DFT results

copper carbide Cu2C [#58] by PBEsol+D3(BJ) -> electronic DOS in a window of about ±0.2 eV centered on the Fermi energy 0.476 states/eV per atom
Si4C3Ge [#156] by r²SCAN+rVV10 -> electronic DOS in a window of about ±0.2 eV centered on the Fermi energy 0.196 states/eV per atom
Ca2AuInO4 [P4/mmm] by r²SCAN+rVV10 -> electronic DOS in a window of about ±0.2 eV centered on the Fermi energy 0.150 states/eV per atom
barium tantalum oxide BaTaO3 [#221], ε_biax = +2% in the (111) plane, all other strains zero by r²SCAN+rVV10 -> electronic DOS in a window of about ±0.2 eV centered on the Fermi energy 0.244 states/eV per atom, elastic strain energy 13.92 meV per atom, half-trace of the in-plane stress tensor (compression negative) 8.255 GPa
Zr3TiSi4 [Pm], -3% uniaxial strain along [010], other dimensions held by GGA-PBEsol -> electronic DOS in a window of about ±0.2 eV centered on the Fermi energy 0.289 states/eV per atom, elastic strain energy 13.69 meV per atom, σ (uniaxial, tension positive) -8.511 GPa
Al5N3As2 [#119] by revPBE (remark: doubtful) -> electronic DOS in a window of about ±0.2 eV centered on the Fermi energy 0.046 states/eV per atom
Sr2Hg4CdIn [R-3m], +0.8% uniaxial strain along [1-100] by GGA-PBEsol -> electronic DOS in a window of about ±0.2 eV centered on the Fermi energy 0.436 states/eV per atom, elastic strain energy 0.161 meV per atom, σ (uniaxial, tension positive) 0.272 GPa
hafnium titanium vanadium nitride Hf2TiVN4 [#99], uniaxial strain ∥ [100]: -2.4% by GGA-PBEsol -> electronic DOS in a window of about ±0.2 eV centered on the Fermi energy 0.492 states/eV per atom, elastic strain energy 8.397 meV per atom, σ (uniaxial, tension positive) -10.41 GPa
tantalum niobium selenide Ta3NbSe8, 2D form by r²SCAN -> electronic DOS in a window of about ±0.2 eV centered on the Fermi energy 0.404 states/eV per atom
yttrium cobalt sulfide YCoS3 [#221] by r²SCAN -> electronic DOS in a window of about ±0.2 eV centered on the Fermi energy 0.864 states/eV per atom
TiSnSSe3, sheet by GGA-PBE -> electronic DOS in a window of about ±0.2 eV centered on the Fermi energy 0.201 states/eV per atom
calcium zirconium cobalt silicide CaZrCo4Si4 [#12], uniaxial strain ∥ [010]: -1.5% by GGA-PBEsol (remark: doubtful: the average over energy may be far from the value at the Fermi level itself, and can even change the other way) -> electronic DOS in a window of about ±0.2 eV centered on the Fermi energy 0.544 states/eV per atom
Ge3SiC2 [#156] by GGA-PBEsol -> electronic DOS in a window of about ±0.2 eV centered on the Fermi energy 0.252 states/eV per atom
copper cadmium tin oxide Cu2CdSnO4 [#164] by LDA (remark: doubtful: the average over energy may be far from the value at the Fermi level itself, and can even change the other way) -> electronic DOS in a window of about ±0.2 eV centered on the Fermi energy 0.479 states/eV per atom
intermetallic FePdNi [#44] by GGA-PBEsol -> electronic DOS in a window of about ±0.2 eV centered on the Fermi energy 0.729 states/eV per atom, average band velocity magnitude at E_F 3.721 10⁵ m/s, spin polarization near E_F -57.06 %, largest atomic spin magnetic moment 2.854 μB
niobium molybdenum nitride NbMoN2 [#164], uniaxial strain ∥ [0001]: -1% by LDA -> electronic DOS in a window of about ±0.2 eV centered on the Fermi energy 0.371 states/eV per atom, elastic strain energy 2.497 meV per atom, σ (uniaxial, tension positive) -7.914 GPa
GeCSi6 [#8], -2.4% biaxial strain parallel to (100) by optB88-vdW -> electronic DOS in a window of about ±0.2 eV centered on the Fermi energy 0.096 states/eV per atom, elastic strain energy 13.77 meV per atom, half-trace of the in-plane stress tensor (compression negative) -4.978 GPa
Mg2GeHgO4 [#160] by LAK -> electronic DOS in a window of about ±0.2 eV centered on the Fermi energy 0.161 states/eV per atom
Sn2AsI [#166], under 3 GPa by LDA -> electronic DOS in a window of about ±0.2 eV centered on the Fermi energy 0.144 states/eV per atom
nickel telluride NiTe, 2D form, biaxially strained in plane by +1.2% by r²SCAN -> electronic DOS in a window of about ±0.2 eV centered on the Fermi energy 0.821 states/eV per atom, avg. in-plane σ_2D (tension > 0) 0.531 N/m
PdPt3SiGe3 [#6], ε_biax = +1.6% in the (010) plane, all other strains zero by GGA-PBE -> electronic DOS in a window of about ±0.2 eV centered on the Fermi energy 0.287 states/eV per atom, elastic strain energy 8.020 meV per atom, half-trace of the in-plane stress tensor (compression negative) 4.578 GPa
zirconium niobium silicide ZrNb3Si4 [#6], under 2 GPa by LDA -> electronic DOS in a window of about ±0.2 eV centered on the Fermi energy 0.507 states/eV per atom
CaMoSe2Cl [#119], constrained to the CaMoS2Cl lattice by LDA -> electronic DOS in a window of about ±0.2 eV centered on the Fermi energy 0.517 states/eV per atom
Cd3BiPAs2 [P-6m2] by r²SCAN+D3(BJ) (remark: doubtful) -> electronic DOS in a window of about ±0.2 eV centered on the Fermi energy 0.136 states/eV per atom